DFT results

* Pb2Hf2CGe3 (Pmm2, orthorhombic): PBEsol lowest optical phonon at the zone centre (negative if imaginary) -90.65 cm⁻¹
* Be4NaAs3 (R-3m, rhombohedral): PBEsol lowest optical phonon at the zone centre (negative if imaginary) 58.19 cm⁻¹
* AuPS2 (Pm, monoclinic), (100) in-plane biaxial strain of -1%: rVV10 lowest optical phonon at the zone centre (negative if imaginary) 94.23 cm⁻¹
* Li2NaInCl6 (R3): PBEsol lowest optical phonon at the zone centre (negative if imaginary) 88.50 cm⁻¹, mean electronic relative permittivity 3.132, long-wavelength refractive index (mean over directions) 1.770, birefringence (extraordinary less ordinary index) -0.006
* CdHg4S5 (I-4m2, tetragonal): PET-OMAD-S (machine-learned potential) lowest optical phonon at the zone centre (negative if imaginary) 19.30 cm⁻¹
* Al5Ga2P4Sb3 (R3m, rhombohedral), +4.5% biaxial strain in (11-20), no Poisson relaxation: PBEsol lowest optical phonon at the zone centre (negative if imaginary) 34.46 cm⁻¹
* Pt2Te (P6_3/mmc, hexagonal): PBEsol lowest optical phonon at the zone centre (negative if imaginary) 57.66 cm⁻¹
* BiAlZn2O6 (R3, rhombohedral), (11-20) in-plane biaxial strain of -1%: r2SCAN lowest optical phonon at the zone centre (negative if imaginary) 128.4 cm⁻¹, mean electronic relative permittivity 4.904, long-wavelength refractive index (mean over directions) 2.215
* SnNiLuLi (F-43m, cubic), (001) in-plane biaxial strain of -1%: HSE06 lowest optical phonon at the zone centre (negative if imaginary) 144.1 cm⁻¹
* VCu3S3Te (R3m, rhombohedral): LDA+U lowest optical phonon at the zone centre (negative if imaginary) 78.98 cm⁻¹, mean electronic relative permittivity 7.807, long-wavelength refractive index (mean over directions) 2.794
* PbCs2Cl2At2 (I4/mmm, tetragonal), under uniaxial strain of +2% in the [110] direction, other dimensions fixed: r2SCAN lowest optical phonon at the zone centre (negative if imaginary) 21.01 cm⁻¹, mean electronic relative permittivity 3.609, long-wavelength refractive index (mean over directions) 1.900
* WHgN2 (P6_3/mmc, hexagonal): PET-OMAD-S (machine-learned potential) lowest optical phonon at the zone centre (negative if imaginary) -34.06 cm⁻¹
* Sr4MgTe5 (R-3m): PBEsol lowest optical phonon at the zone centre (negative if imaginary) 38.87 cm⁻¹
* MnSnBa2O6 (Fm-3m, cubic): r2SCAN (remark: not the ground state) lowest optical phonon at the zone centre (negative if imaginary) 135.1 cm⁻¹
* Pt3Mg (Cmmm): HSEsol+SOC lowest optical phonon at the zone centre (negative if imaginary) 84.54 cm⁻¹
* PdMg5 (P-62m, hexagonal): r2SCAN lowest optical phonon at the zone centre (negative if imaginary) 90.87 cm⁻¹
* Sn5C (P3m1, trigonal): r2SCAN lowest optical phonon at the zone centre (negative if imaginary) 32.18 cm⁻¹
* Al3In3P2Sb4 (P3m1, trigonal), under an applied pressure of 3 GPa: r2SCAN lowest optical phonon at the zone centre (negative if imaginary) 27.54 cm⁻¹
* BaSbO3 (R-3, rhombohedral), (11-20) in-plane biaxial strain of -2.25%: HISS+SOC lowest optical phonon at the zone centre (negative if imaginary) 60.26 cm⁻¹
* ZnCuBaAs2 (I-4m2, tetragonal): PBEsol lowest optical phonon at the zone centre (negative if imaginary) 52.65 cm⁻¹, resistivity from phonons at 300 K (in the basal plane) 40.60 μΩ cm, resistivity from phonons at 300 K (along c) 46.85 μΩ cm, electron-phonon coupling constant λ 0.542, electrons' mean free path at 300 K 4.784 nm
* Sn4S7Te (R3m): LDA lowest optical phonon at the zone centre (negative if imaginary) 53.08 cm⁻¹
* AgSbS (C2/m, monoclinic): r2SCAN lowest optical phonon at the zone centre (negative if imaginary) 25.14 cm⁻¹
* CdS (P3_121, trigonal): HISS (remark: doubtful: this method may have relaxed the cell to another structure than the given one) lowest optical phonon at the zone centre (negative if imaginary) 19.83 cm⁻¹
* MoSnS4 (Cm, monoclinic), (100) in-plane biaxial strain of +4.5%: rVV10 lowest optical phonon at the zone centre (negative if imaginary) 56.31 cm⁻¹
* SnMg4SiO8 (F-43m, cubic): r2SCAN lowest optical phonon at the zone centre (negative if imaginary) 168.5 cm⁻¹, mean lattice thermal conductivity at 300 K 11.39 W/(m K), mean lattice thermal conductivity at 300 K with a single isotope of each element 11.63 W/(m K)
* ScAgO2 (R-3m, rhombohedral): PBEsol lowest optical phonon at the zone centre (negative if imaginary) -301.2 cm⁻¹
* Pb3Sn2SeTe4 (R-3m), +0.8% biaxial strain in the (11-20) plane: PET-OMat-S (machine-learned potential) lowest optical phonon at the zone centre (negative if imaginary) -28.76 cm⁻¹
* NiFeHf4 (P4/mmm, tetragonal), with the lattice vectors of Ti4FeNi: PBEsol lowest optical phonon at the zone centre (negative if imaginary) 69.94 cm⁻¹
* CuRhZr4 (Cmmm, orthorhombic): PBEsol lowest optical phonon at the zone centre (negative if imaginary) 74.65 cm⁻¹
* Al3PtHf2 (Cmmm, orthorhombic), with the lattice vectors of Ti2PtAl3: HSE06 lowest optical phonon at the zone centre (negative if imaginary) 117.2 cm⁻¹
* PbNi5 (R32, rhombohedral): EAM (force field) lowest optical phonon at the zone centre (negative if imaginary) -59.91 cm⁻¹
* GaZn2AgSe4 (I-42m, tetragonal): Hartree-Fock lowest optical phonon at the zone centre (negative if imaginary) 57.20 cm⁻¹